Calculated properties

Crystal	Symmetry	Functional	Remark	Energy of formation [eV/atom]
Sn2GeSi5	Amm2	rSCAN	doubtful: it includes the strain energy of another functional's geometry	0.1